Compound; Case; Theory; Remark; Result
InSb(110) surface without adsorbates; neutral N atom on Sb's site, 1.80 nm² cell; RPBE//r2SCAN+rVV10; r2SCAN+rVV10 missed its lab check; "segregation energy, 6th atomic layer → first (top) atomic layer (negative = favourable) -0.12 eV; E_seg (layer 6 → layer 2), negative if favorable -0.29 eV; E(layer 3) − E(layer 6) 0.11 eV; ΔE_seg (L6 → L4), <0 favourable -0.06 eV"
clean GaAs(110) surface under −3.0% in-plane strain; neutral Sb atom on As's site, 1.27 nm² cell; ωB97M-V//r2SCAN+rVV10; r2SCAN+rVV10 missed its lab check; "segregation energy, 6th atomic layer → first (top) atomic layer (negative = favourable) -0.46 eV; E_seg (layer 6 → layer 2), negative if favorable -0.08 eV; E(layer 3) − E(layer 6) -0.11 eV; ΔE_seg (L6 → L4), <0 favourable -0.01 eV"
GaN(101̄0) surface without adsorbates; neutral As atom on N's site, 1.32 nm² cell; RPBE//r2SCAN+rVV10; r2SCAN+rVV10 missed its lab check; "segregation energy, 6th atomic layer → first (top) atomic layer (negative = favourable) -3.22 eV; E_seg (layer 6 → layer 2), negative if favorable -0.82 eV; E(layer 3) − E(layer 6) -0.53 eV; ΔE_seg (L6 → L4), <0 favourable -0.10 eV"
InN(101̄0) surface without adsorbates; neutral As atom on N's site, 1.61 nm² cell; rev-vdW-DF2//r2SCAN+rVV10; r2SCAN+rVV10 missed its lab check; "segregation energy, 6th atomic layer → first (top) atomic layer (negative = favourable) -2.16 eV; E_seg (layer 6 → layer 2), negative if favorable -0.50 eV; E(layer 3) − E(layer 6) -0.36 eV; ΔE_seg (L6 → L4), <0 favourable -0.06 eV"
clean GaP(001)-2×4 with mixed dimers; neutral Al atom on Ga's site, 2.36 nm² cell; rev-vdW-DF2//r2SCAN+rVV10; r2SCAN+rVV10 missed its lab check; "segregation energy, 6th atomic layer → first (top) atomic layer (negative = favourable) 0.57 eV; segregation energy from the sixth atomic layer to the second atomic layer (a fourfold site next to one cation) (negative if favourable) 0.13 eV; segregation energy from the sixth atomic layer to the second atomic layer (a fourfold site next to two cations) (negative if favourable) 0.43 eV; segregation energy from the sixth atomic layer to the second atomic layer (a threefold site next to one cation) (negative if favourable) 0.47 eV; ΔE_seg (L6 → L4), <0 favourable -0.03 eV"
clean GaAs(110) surface under +3.0% in-plane strain; neutral In atom on Ga's site, 1.44 nm² cell; rev-vdW-DF2//r2SCAN+rVV10; r2SCAN+rVV10 missed its lab check; "segregation energy, 6th atomic layer → first (top) atomic layer (negative = favourable) -0.16 eV; E_seg (layer 6 → layer 2), negative if favorable -0.08 eV; E(layer 3) − E(layer 6) -0.02 eV; ΔE_seg (L6 → L4), <0 favourable 0.00 eV"
GaAs(110) surface without adsorbates; neutral Si atom on As's site, 1.35 nm² cell; rev-vdW-DF2//r2SCAN+rVV10; r2SCAN+rVV10 missed its lab check; "segregation energy, 6th atomic layer → first (top) atomic layer (negative = favourable) 0.34 eV; E_seg (layer 6 → layer 2), negative if favorable 0.01 eV; E(layer 3) − E(layer 6) 0.03 eV; ΔE_seg (L6 → L4), <0 favourable -0.01 eV"
AlN(101̄0) surface without adsorbates; neutral Sb atom on N's site, 1.23 nm² cell; rev-vdW-DF2//r2SCAN+rVV10; "r2SCAN+rVV10 missed its lab check; includes a rearrangement of the surface"; "segregation energy, 6th atomic layer → first (top) atomic layer (negative = favourable) -6.70 eV; E_seg (layer 6 → layer 2), negative if favorable -4.94 eV; E(layer 3) − E(layer 6) -0.89 eV; ΔE_seg (L6 → L4), <0 favourable -0.29 eV"
AlN(101̄0) surface without adsorbates; neutral As atom on N's site, 1.23 nm² cell; ωB97M-V//r2SCAN+rVV10; r2SCAN+rVV10 missed its lab check; "segregation energy, 6th atomic layer → first (top) atomic layer (negative = favourable) -4.00 eV; E_seg (layer 6 → layer 2), negative if favorable -1.32 eV; ΔE_seg (L6 → L4), <0 favourable -0.09 eV"